Simulation summary

fluorinated α-Al2O3(0001), with 15.3 bridging F per nm², etch step *AlF3 + HCl(g) → *AlF3-Cl + H (on 1 O) (HCl splitting its H-Cl bond), 1.37 nm² cell; r2SCAN+rVV10; r(Al-Cl) at the TS, bond formed: 2.38 Å; Cl-H separation at the saddle point (bond broken in the reaction): 1.77 Å; lower bound for the TS imaginary mode (magnitude): 1302 cm-1
clean Cu(111), reaction AlCl3 → AlCl2* + Cl*, 0.88 nm² cell; r2SCAN+rVV10; d<sub>TS</sub>(Al–Cl) of the bond cleaved in the reaction: 3.51 Å; minimum possible magnitude of the transition state's imaginary frequency: 19 cm-1; zero-point energy correction to the transition-state energy relative to the separated reactants: -0.01 eV